HSE run on HgS2Te3Zn4 [Cm, #8] finished: shortest distance between two atoms = 2.362 Å
r²SCAN run on Ag7Au4Sb [C2/m, #12] finished: shortest distance between two atoms = 2.872 Å
HSE run on CsGaSe2 [C2/c] finished: shortest distance between two atoms = 2.421 Å
HSE run on Cu3F2O2 [P21/c, #14] finished: shortest distance between two atoms = 1.893 Å
r²SCAN run on Ca2InPt2 [C2/c, #15] finished: shortest distance between two atoms = 2.628 Å
GGA-PBEsol run on Co2PtNi2 [C2/m] finished: shortest distance between two atoms = 2.436 Å
r²SCAN run on Ni2SbSn2 [P21/m, #11] finished: shortest distance between two atoms = 2.564 Å
r²SCAN run on GeNiY2 [P21/m, #11] finished: shortest distance between two atoms = 2.595 Å
r²SCAN run on Fe2La2NP2 [C2/m, #12] finished: shortest distance between two atoms = 1.832 Å
HSE run on ClFeO2Sr [C2/m, #12] (remark: not the ground state) finished: shortest distance between two atoms = 1.880 Å
r²SCAN run on Ag2Al [Cm, #8] finished: shortest distance between two atoms = 2.726 Å
r²SCAN run on F2O3Sr4 [C2/m, #12] finished: shortest distance between two atoms = 2.455 Å